Simulation summary

H3ScO3 (P21/c)
functional: PBE+D3(BJ)
average Sc-site bond length (6 nearest neighbors): 2.126 Å

Ge2Sc2SeTe4 (Cm)
functional: PBEsol
average Sc-site bond length (6 nearest neighbors): 2.877 Å

CuScI₃Br (Cm, no. 8)
functional: PBE+D3(BJ)
average Sc-site bond length (6 nearest neighbors): 2.814 Å

Na₂LiSc₃S₆ (P2/m, no. 10)
functional: PBE
average Sc-site bond length (6 nearest neighbors): 2.653 Å